{"formula": "monoclinic C7H7CuNO6", "sg": "C2/c, monoclinic", "xc": "r2SCAN+rVV10", "Curie Weiss temperature [K]": -4.1}